Simulation summary

| Compound | Space group | System | Theory | Remark | Result |
|---|---|---|---|---|---|
| (010) Ru$_{3}$CuAl$_{8}$ surface | Immm | d$_{slab}$ = 12.5 Å | r2SCAN | - | density of states N(E) averaged over approximately E$_{F}$ ± 0.2 eV 0.186 states/eV per atom |
| Nb$_{2}$WSi$_{2}$ | P4/mbm | - | r2SCAN+SOC | - | density of states N(E) averaged over approximately E$_{F}$ ± 0.2 eV 0.520 states/eV per atom |
| (100) PdNi$_{2}$ surface | Immm | d$_{slab}$ = 3.9 Å | PBEsol | - | density of states N(E) averaged over approximately E$_{F}$ ± 0.2 eV 1.776 states/eV per atom; spin polarisation in the vicinity of the Fermi level -77.78 %; maximum atom-resolved spin moment 0.850 μB |
| (110) CaLaCuGa surface | F$\bar{4}$3m | d$_{slab}$ = 12.8 Å | PBEsol | - | density of states N(E) averaged over approximately E$_{F}$ ± 0.2 eV 0.745 states/eV per atom |
| (11$\bar{2}$0) Ti$_{6}$GaN surface | R$\bar{3}$ | d$_{slab}$ = 7.7 Å | PBEsol | - | density of states N(E) averaged over approximately E$_{F}$ ± 0.2 eV 1.319 states/eV per atom |
| (100) alpha-VIr surface | - | d$_{slab}$ = 11.5 Å | LDA | - | density of states N(E) averaged over approximately E$_{F}$ ± 0.2 eV 1.146 states/eV per atom |
| (101) Sc$_{3}$Ir$_{2}$Zn surface | P4/mmm | d$_{slab}$ = 6.1 Å | PBEsol | doubtful | density of states N(E) averaged over approximately E$_{F}$ ± 0.2 eV 1.025 states/eV per atom |
| YMn2GeSi | - | (100)-oriented film, about 8 Å thick, with Fe for the outermost Mn | HSE06 | - | density of states N(E) averaged over approximately E$_{F}$ ± 0.2 eV 0.428 states/eV per atom; spin polarisation in the vicinity of the Fermi level 18.46 %; maximum atom-resolved spin moment 3.443 μB |
| WAg | Cmme | (100) surface, 4.7 Å film | r2SCAN+SOC | - | density of states N(E) averaged over approximately E$_{F}$ ± 0.2 eV 0.631 states/eV per atom |
| (110) LaHfRh$_{2}$ surface | P4/mmm | d$_{slab}$ = 9.2 Å | HSEsol | - | density of states N(E) averaged over approximately E$_{F}$ ± 0.2 eV 0.568 states/eV per atom |
| (11$\bar{2}$0) Pt$_{2}$AgB surface | R3m | d$_{slab}$ = 7.6 Å | r2SCAN | - | density of states N(E) averaged over approximately E$_{F}$ ± 0.2 eV 0.381 states/eV per atom |
| TiPt$_{2}$Al | - | (110)-cut slab, thickness t ≈ 8 Å | r2SCAN | - | density of states N(E) averaged over approximately E$_{F}$ ± 0.2 eV 0.748 states/eV per atom |
| (001) HfVGe surface | P4/nmm | d$_{slab}$ = 21.6 Å | LDA | - | density of states N(E) averaged over approximately E$_{F}$ ± 0.2 eV 0.785 states/eV per atom |
| (100) Ni$_{5}$Sn surface | Cmmm | d$_{slab}$ = 7.3 Å | r2SCAN | - | density of states N(E) averaged over approximately E$_{F}$ ± 0.2 eV 1.109 states/eV per atom; spin polarisation in the vicinity of the Fermi level -55.74 %; maximum atom-resolved spin moment 0.540 μB |
| Ti5Se4 | I4/m | (101) surface, 12.9 Å film | r2SCAN+D3(BJ)-ATM | - | density of states N(E) averaged over approximately E$_{F}$ ± 0.2 eV 0.842 states/eV per atom |
| (110) IrRhIn$_{2}$ surface | Fm$\bar{3}$m | d$_{slab}$ = 9.1 Å | PBEsol | doubtful | density of states N(E) averaged over approximately E$_{F}$ ± 0.2 eV 0.518 states/eV per atom |
| (11$\bar{2}$0) Sc$_{4}$PtNi$_{2}$Au surface | R$\bar{3}$m | d$_{slab}$ = 4.6 Å | r2SCAN+rVV10 | doubtful | density of states N(E) averaged over approximately E$_{F}$ ± 0.2 eV 0.930 states/eV per atom |
| (110) orthorhombic Ti$_{3}$Sn surface | - | d$_{slab}$ = 10.0 Å | PBEsol | - | density of states N(E) averaged over approximately E$_{F}$ ± 0.2 eV 1.349 states/eV per atom |
| (110) TaPt$_{2}$ surface | Immm | d$_{slab}$ = 11.4 Å | r2SCAN+SOC | - | density of states N(E) averaged over approximately E$_{F}$ ± 0.2 eV 0.471 states/eV per atom |
| (11$\bar{2}$0) Hf$_{2}$PdNi$_{3}$Al$_{2}$ surface | P3m1 | d$_{slab}$ = 4.1 Å | r2SCAN+rVV10 | - | density of states N(E) averaged over approximately E$_{F}$ ± 0.2 eV 0.718 states/eV per atom |
| (110) Ta$_{8}$Nb$_{3}$ surface | C2/m | d$_{slab}$ = 4.4 Å | PBEsol | - | density of states N(E) averaged over approximately E$_{F}$ ± 0.2 eV 1.224 states/eV per atom |
| TiPt | Pnma | (100) surface, 10.1 Å film | PBEsol | - | density of states N(E) averaged over approximately E$_{F}$ ± 0.2 eV 1.068 states/eV per atom |
| MgSn$_{2}$As$_{2}$ | R$\bar{3}$m | - | PBEsol | - | density of states N(E) averaged over approximately E$_{F}$ ± 0.2 eV 0.253 states/eV per atom |
| (10$\bar{1}$0) Fe$_{3}$As surface | P6$_{3}$/mmc | d$_{slab}$ = 4.3 Å | HSE06 | - | density of states N(E) averaged over approximately E$_{F}$ ± 0.2 eV 0.304 states/eV per atom; spin polarisation in the vicinity of the Fermi level 12.19 %; maximum atom-resolved spin moment 2.992 μB |